[DFT-PBE] U2GeN2 [P-3m1]: largest atomic moment = 0.96 μB, magnetisation = 0.00 T, size of the spin polarisation at Fermi level = 0.0 %, lead of parallel spins over the best other order = -7 meV per magnetic atom
[DFT (r2SCAN)] TlCu2NbS4 [Ama2]: electronic permittivity by r2SCAN = 6.79